Computed values

According to rev-vdW-DF2, the transition state for diffusion of O into the Si-terminated hexagonal MoSi2(10-11) surface (1.4 O atoms per nm², between the lowest-energy site up to 2.15 Å below the surface and the lowest-energy site 2.15–4.3 Å below it) has a height of O above the clean surface's top atoms of -2.92 Å, a distance from O to the nearest Si of 1.69 Å, a distance from O to the nearest Mo of 2.16 Å and a Bader charge of O of -1.64 e.
At the rev-vdW-DF2 level, interstitial oxygen just below the copper (111) surface (5 O adatoms per cell (9.9 nm⁻²), the most weakly bound one moved to its preferred site between 2.15 and 4.3 Å deep while the rest remain adsorbed) (remark: the layer reconstructs the surface, and other reconstructions may be lower; a whole plane shifted sideways, so it may depend on the slab's size; metastable, as a structure with a displaced host atom lies lower) shows a height of O above the clean surface's top atoms of -2.04 Å, a distance from O to the nearest Cu of 1.97 Å, a distance from O to the nearest other O of the layer of 3.78 Å and a Bader charge of O of -1.01 e.
At the rev-vdW-DF2 level, interstitial O in the subsurface of Sc-terminated ScSi(010) (axes c < a < b, the most weakly bound atom of an adsorbed layer of 10.3 O atoms/nm² (6 per cell), with the others left on the surface, most stable site 2.15 to 4.3 Å deep) (remark: a whole plane shifted sideways, so it may depend on the slab's size) shows a height of O above the clean surface's top atoms of -3.81 Å, a distance from O to the nearest Sc of 2.11 Å, a distance from O to the nearest Si of 2.53 Å, a distance from O to the nearest other O of the layer of 5.06 Å and a Bader charge of O of -1.35 e.
At the rev-vdW-DF2 level, O absorbed interstitially just beneath the CoSi(100) surface with Co/Si termination (8 O adatoms per cell (10.3 nm⁻²), the most weakly bound one moved to its preferred site between 2.15 and 4.3 Å deep while the rest remain adsorbed) shows a height of O above the clean surface's top atoms of -2.91 Å, a distance from O to the nearest Si of 1.73 Å, a distance from O to the nearest Co of 1.86 Å, a distance from O to the nearest other O of the layer of 4.32 Å and a Bader charge of O of -1.51 e.